ordered In0.5Sc0.5N in No. 115, at the lattice parameters of GaScN2 by PW91 -> calculated band gap 1.7 eV
MnPdCo2 in P4mm, -0.75% uniaxial strain along [001] by PBE -> calculated band gap 0.0 eV
anatase titanium dioxide, relaxed from anatase by WC -> calculated band gap 2.0 eV [expt.: band gap 3.23 eV (anatase)]
ordered GaSe0.5S0.5, 2D sheet by HSE06@PBE -> calculated band gap 2.9 eV